{"compound": "inward diffusion of N at the Si-terminated C54-TiSi2(111) surface", "system": "axes a < b < c, 1.5 N atoms/nm², from its most stable site on the surface to that up to 2.15 Å deep", "method": "r2SCAN+rVV10 on rescaled rev-vdW-DF2 geometries", "remark": "not checked against measurements; the clean surface is partly reconstructed", "overall ΔE‡ (no ZPE correction) [eV]": 1.36}